Computed values

Calculations on Ba incorporated on the Hf sublattice in monoclinic HfO2 (net spin 1 μB at charge -1 and 0 μB at charge -2) with HISS (remark: one charge is never the lowest (negative U); such values missed their lab check) yield a lattice relaxation energy in charge state -1, starting from the relaxed structure of charge state -2 of 1.39 eV, a Huang–Rhys factor in charge state -1, starting from the geometry of charge state -2 of 53, an effective phonon energy ħΩ in charge state -1, along the -1/-2 configuration coordinate of 22 meV, a lattice relaxation energy in charge state -2, starting from the relaxed structure of charge state -1 of 1.78 eV, a Huang–Rhys factor in charge state -2, starting from the geometry of charge state -1 of 69 and an effective phonon energy ħΩ in charge state -2, along the -1/-2 configuration coordinate of 23 meV.